Computed values

At the r2SCAN-D4//ωB97X-D3(BJ) level, the gas-phase dissociative electron attachment e⁻ + GeH2Cl2 → GeHCl2⁻ + H (remark: not checked against measurements) shows an E_th (thermochemical, 0 K) of 0.36 eV.
According to ωB97M-V//ωB97X-D3(BJ), the gas-phase dissociative electron attachment e⁻ + HfCl2(NMe2) → HfCl2 + NMe2⁻ (remark: not checked against measurements) has an E_th (thermochemical, 0 K) of 3.47 eV.
According to ωB97M-V//ωB97X-D3(BJ), the gas-phase dissociative electron attachment e⁻ + Nb(OEt) → Nb + OEt⁻ (remark: not checked against measurements) has an E_th (thermochemical, 0 K) of 2.57 eV.
According to B2GP-PLYP-D3(BJ)//ωB97X-D3(BJ), the electron-attachment-induced cleavage of vapor-phase RuCl3(OH) into neutral RuCl2(OH) and the atomic chlorine anion (remark: not checked against measurements; a ground state's spin is unsure) has an E_th (thermochemical, 0 K) of -0.79 eV.
According to CCSD(T)//ωB97X-D3(BJ), H⁺ fragment ion production via e⁻ + C2HCl3 → CCl2CCl + H⁺ + 2e⁻ in the gas phase (parent molecule: trichloroethylene) has an E_th (thermochemical, 0 K) of 18.32 eV.
According to ωB97M-V//ωB97X-D3(BJ), Cl⁺ fragment ion production via e⁻ + NFCl → NF + Cl⁺ + 2e⁻ in the gas phase (remark: not checked against measurements) has an E_th (thermochemical, 0 K) of 15.04 eV.
At the r2SCAN-D4//ωB97X-D3(BJ) level, the polar dissociation of an isolated SeO2Br molecule to SeOBr⁺ and O⁻ by electron impact (remark: not checked against measurements) shows an E_th (thermochemical, 0 K) of 10.57 eV.
According to PBE0-D3(BJ)//ωB97X-D3(BJ), the gas-phase dissociative ionization e⁻ + InH(OiPr) → In(OiPr) + H⁺ + 2 e⁻ (remark: not checked against measurements) has an E_th (thermochemical, 0 K) of 14.52 eV.
According to ωB97M-V//ωB97X-D3(BJ), the gas-phase dissociative electron attachment e⁻ + SiMeBr2 → SiMeBr + Br⁻ (remark: not checked against measurements) has an E_th (thermochemical, 0 K) of -0.75 eV.
According to B2GP-PLYP-D3(BJ)//ωB97X-D3(BJ), the gas-phase dissociative ionization e⁻ + AlCl(NHtBu) → AlCl + NHtBu⁺ (rearranged) + 2 e⁻ (remark: not checked against measurements) has an E_th (thermochemical, 0 K) of 7.20 eV.
According to B2GP-PLYP-D3(BJ)//ωB97X-D3(BJ), the gas-phase dissociative electron attachment e⁻ + TaCl3(NMe2) → TaCl2(NMe2)⁻ + Cl (remark: not checked against measurements; a ground state's spin is unsure) has an E_th (thermochemical, 0 K) of 3.78 eV.
At the r2SCAN-D4//ωB97X-D3(BJ) level, the gas-phase dissociative electron attachment e⁻ + HfMe3 → HfMe2 + CH3⁻ (remark: not checked against measurements; the spin-orbit correction may lower a closed shell slightly too much) shows an E_th (thermochemical, 0 K) of 3.24 eV.
According to B2GP-PLYP-D3(BJ)//ωB97X-D3(BJ), the gas-phase dissociative ionization e⁻ + Al(MeCp)Me → Al(MeCp)⁺ + CH3 + 2 e⁻ (remark: not checked against measurements) has an E_th (thermochemical, 0 K) of 8.43 eV.
According to r2SCAN-D4//ωB97X-D3(BJ), I-atom loss on electron ionization of gaseous GeI4 (products: GeI3⁺ + I + 2 e⁻) (remark: not checked against measurements) has an E_th (thermochemical, 0 K) of 9.83 eV.
According to ωB97M-V//ωB97X-D3(BJ), the gas-phase dissociative electron attachment e⁻ + Mo(Me-amd)2 → Mo(Me-amd) + Me-amd⁻ (Me-amd: N,N'-dimethylacetamidinato) (remark: not checked against measurements) has an E_th (thermochemical, 0 K) of 3.13 eV.
At the r2SCAN-D4//ωB97X-D3(BJ) level, the gas-phase dissociative ionization e⁻ + WSF → WS⁺ + F + 2 e⁻ (remark: not checked against measurements) shows an E_th (thermochemical, 0 K) of 13.63 eV.
According to ωB97M-V//ωB97X-D3(BJ), the gas-phase dissociative ionization e⁻ + ZnEt(tBu) → Zn(tBu) + C2H5⁺ + 2 e⁻ (remark: not checked against measurements) has an E_th (thermochemical, 0 K) of 10.69 eV.
According to PBE0-D3(BJ)//ωB97X-D3(BJ), the gas-phase electron-impact dissociative ionization Ga(NCO)3 + e⁻ → NCO⁺ + Ga(NCO)2 + 2e⁻ (remark: not checked against measurements) has an E_th (thermochemical, 0 K) of 15.85 eV.
At the PBE0-D3(BJ)//ωB97X-D3(BJ) level, the gas-phase ion-pair formation e⁻ + TaCl5(NHMe2) → TaCl4(NHMe2)⁺ + Cl⁻ + e⁻ (remark: not checked against measurements) shows an E_th (thermochemical, 0 K) of 6.69 eV.
According to ωB97M-V//ωB97X-D3(BJ), the gas-phase dissociative ionization e⁻ + WO(NH2) → WO + NH2⁺ + 2 e⁻ (remark: not checked against measurements; a ground state's spin is unsure) has an E_th (thermochemical, 0 K) of 14.95 eV.
At the PBE0-D3(BJ)//ωB97X-D3(BJ) level, the gas-phase dissociative electron attachment e⁻ + SiMe2(OMe)2 → SiMe(OMe)2⁻ + CH3 (remark: not checked against measurements) shows an E_th (thermochemical, 0 K) of 2.91 eV.
At the CCSD(T)//ωB97X-D3(BJ) level, S-atom loss on electron ionization of gaseous ReS2 (products: ReS⁺ + S + 2 e⁻) (remark: not checked against measurements; some of this molecule's thresholds have a large triples correction) shows an E_th (thermochemical, 0 K) of 13.01 eV.
According to r2SCAN-D4//ωB97X-D3(BJ), the gas-phase dissociative ionization e⁻ + Ga(C5Me5) → Ga⁺ + C5Me5 + 2 e⁻ (remark: not checked against measurements) has an E_th (thermochemical, 0 K) of 9.44 eV.
According to B2GP-PLYP-D3(BJ)//ωB97X-D3(BJ), Cl⁺ fragment ion production via e⁻ + SnCl3(NSi2H6) → SnCl2(NSi2H6) + Cl⁺ + 2e⁻ in the gas phase (remark: not checked against measurements) has an E_th (thermochemical, 0 K) of 16.48 eV.
According to PBE0-D3(BJ)//ωB97X-D3(BJ), the gas-phase dissociative electron attachment e⁻ + SnF2(OH)2 → SnF2(OH) + OH⁻ (remark: not checked against measurements) has an E_th (thermochemical, 0 K) of 1.95 eV.
At the PBE0-D3(BJ)//ωB97X-D3(BJ) level, the gas-phase dissociative electron attachment e⁻ + HfEtCl3 → HfEtCl2⁻ + Cl (remark: not checked against measurements) shows an E_th (thermochemical, 0 K) of 4.47 eV.
At the ωB97M-V//ωB97X-D3(BJ) level, the gas-phase dissociative electron attachment e⁻ + SnH3(NHtBu) → SnH2(NHtBu)⁻ + H (remark: not checked against measurements) shows an E_th (thermochemical, 0 K) of 1.19 eV.
According to ωB97M-V//ωB97X-D3(BJ), the gas-phase dissociative electron attachment e⁻ + Ru(tBu-dad) → Ru + tBu-dad⁻ (tBu-dad: 1,4-di-tert-butyl-1,4-diazabutadiene) (remark: not checked against measurements; a ground state's spin is unsure; an atom's spin-orbit lowering may be too small) has an E_th (thermochemical, 0 K) of 2.13 eV.
According to B2GP-PLYP-D3(BJ)//ωB97X-D3(BJ), the electron-attachment-induced cleavage of vapor-phase SnF2Br2 into neutral SnF2Br and the atomic bromine anion (remark: not checked against measurements) has an E_th (thermochemical, 0 K) of -0.24 eV.
According to B2GP-PLYP-D3(BJ)//ωB97X-D3(BJ), the gas-phase ion-pair formation e⁻ + TiOF → TiF⁺ + O⁻ + e⁻ (remark: not checked against measurements) has an E_th (thermochemical, 0 K) of 12.46 eV.
According to r2SCAN-D4//ωB97X-D3(BJ), the electron-attachment-induced cleavage of vapor-phase InH2F into neutral InHF and the atomic hydrogen anion (remark: not checked against measurements) has an E_th (thermochemical, 0 K) of 2.11 eV.
At the CCSD(T)//ωB97X-D3(BJ) level, the gas-phase dissociative ionization e⁻ + SnEtCl2 → SnCl2⁺ + C2H5 + 2 e⁻ (remark: not checked against measurements) shows an E_th (thermochemical, 0 K) of 10.86 eV.